We ran HSE06//r2SCAN+rVV10 on the removal of one surface atom as GeI2(g) on I adsorbed on clean Ge(100)-p(2×2) with tilted dimers, 4.7 atoms/nm² (cell area 1.28 nm²) (remark: not checked against measurements; an upper bound) and found that its removal energy at the easiest site found, with any ligands taken from the surface is 3.19 eV.
We ran rev-vdW-DF2//r2SCAN+rVV10 on the removal of one surface atom as SiI4(g) on initially bare CoSi2(111), ending in a Si-Co-Si trilayer, after adsorbing 8.2 I per nm² (1.10 nm² cell) (remark: not checked against measurements; an upper bound) and found that its removal energy at the easiest site found, with any ligands taken from the surface is 3.00 eV.
When the removal of one surface atom as AgH(g) on Ag(111) surface carrying 27.8 adsorbed hydrogen atoms per nm², with no termination before adsorption (cell area 0.86 nm²) is calculated with r2SCAN+rVV10 (remark: not checked against measurements; a rebuilt layer, which a real surface needn't reach; an upper bound), the removal energy at the easiest site found, with any ligands taken from the surface is 3.41 eV.
We ran HSE06//r2SCAN+rVV10 on the removal of one surface atom as H2O(g) on initially bare monoclinic WO3(001), after adsorbing 1.8 HF per nm² (1.08 nm² cell) (remark: not checked against measurements; an upper bound) and found that its removal energy at the easiest site found, with any ligands taken from the surface is 0.98 eV.
We ran HSE06//r2SCAN+rVV10 on the removal of one surface atom as GaF3(g) on GaN(10-10), with one NH2 on each top Ga and one H on each top N, after replacing 4.1 NH2 per nm² by F (0.99 nm² cell) (remark: not checked against measurements; an upper bound) and found that its removal energy at the easiest site found, with any ligands taken from the surface is 6.82 eV.
When the removal of one surface atom as AlI3(g) on initially bare Al(100), after adsorbing 9.4 I per nm² (1.27 nm² cell) is calculated with RPBE//r2SCAN+rVV10 (remark: not checked against measurements; a rebuilt layer, which a real surface needn't reach; an upper bound), the removal energy at the easiest site found, with any ligands taken from the surface is 0.19 eV.
We ran RPBE//r2SCAN+rVV10 on the removal of one surface atom as Zr(g) on initially bare ZrN(100), after adsorbing 7.2 H per nm² (0.84 nm² cell) (remark: not checked against measurements; a rebuilt layer, which a real surface needn't reach; an upper bound) and found that its removal energy at the easiest site found, with any ligands taken from the surface is 7.87 eV.
We ran RPBE//r2SCAN+rVV10 on the removal of one surface atom as H2O(g) on initially clean rutile GeO₂(110) with 8.4 adsorbed HCl molecules per nm² (cell area 1.07 nm²) (remark: not checked against measurements; an upper bound; sensitive to the slab's thickness) and found that its removal energy at the easiest site found, with any ligands taken from the surface is 0.81 eV.